Calculated properties

NiCu4Al5 [P4/mmm], (101) surface, 11.6 Å film by r²SCAN+rVV10 → surface energy 1.83 J/m2
Sn$_{2}$SrZn$_{2}$(100) [P2$_{1}$/m], 4.7 Å film by HSE06 → electronic density of states near the Fermi level (within about 0.2 eV) 0.351 states/eV per atom